{"compound": "Pb₃O₄(100) [Pbam]/SrGd₂O₄(001) [Pnma] interface, coincidence cell 2", "method": "r2SCAN+rVV10", "work of separation W_sep [J/m²]": 1.64, "shortest nearest-neighbour distance across the interface [Å]": 2.29, "interface dipole barrier [eV]": 0.904}
{"compound": "LaOBr(001) [P4/nmm]/Sr₄P₂O(001) [I4/mmm] interface", "method": "r2SCAN+rVV10", "work of separation W_sep [J/m²]": 0.275, "shortest nearest-neighbour distance across the interface [Å]": 3.28, "interface dipole barrier [eV]": 0.101}
{"compound": "AlN(11-20) [P6₃mc]/ScAl₃N₄(010) [Cm] [wurtzite (11-20)] interface", "method": "r2SCAN+rVV10", "work of separation W_sep [J/m²]": 4.63, "shortest nearest-neighbour distance across the interface [Å]": 1.87, "interface dipole barrier [eV]": 0.891}
{"compound": "Fm-3m KI(100) on I4/mmm Ca4As2O(001)", "method": "r2SCAN+rVV10", "work of separation W_sep [J/m²]": 0.276, "shortest nearest-neighbour distance across the interface [Å]": 3.38, "interface dipole barrier [eV]": -0.385}
{"compound": "BN(0001) [P6₃/mmc]/GeSb₂Te₄(0001) [R-3m] interface", "method": "r2SCAN+rVV10", "work of separation W_sep [J/m²]": 0.290, "shortest nearest-neighbour distance across the interface [Å]": 3.66, "interface dipole barrier [eV]": -0.280}
{"compound": "Ga₂O₃(10-11) [R-3c]/Bi₂MoO₆(110) [Pca2₁] interface", "method": "r2SCAN+rVV10", "work of separation W_sep [J/m²]": 1.13, "shortest nearest-neighbour distance across the interface [Å]": 1.85, "interface dipole barrier [eV]": 0.584}
{"compound": "LiCl(100) [Fm-3m]/Y₂O₃(110) [Ia-3] interface", "method": "r2SCAN+rVV10", "work of separation W_sep [J/m²]": 0.738, "shortest nearest-neighbour distance across the interface [Å]": 1.82, "interface dipole barrier [eV]": 0.785}
{"compound": "Cmcm MgTi2O5(110) on Pnma YScO3(110)", "method": "r2SCAN+rVV10", "work of separation W_sep [J/m²]": 1.62, "shortest nearest-neighbour distance across the interface [Å]": 1.78, "interface dipole barrier [eV]": 1.47}